Compound & Case & Method & Mean Born effective charge of nitrogen at right angles to the c axis [e] & Mean Z*_zz of N (z ∥ c) [e] \\
\hline
(Be, Ge)-codoped w-GaN with Be on 16.7% and Ge on 16.7% of cation sites & 0 GPa, Ga32Be8Ge8N48 quasirandom supercell, single configuration & r2SCAN+rVV10 & -2.57 & -2.70 \\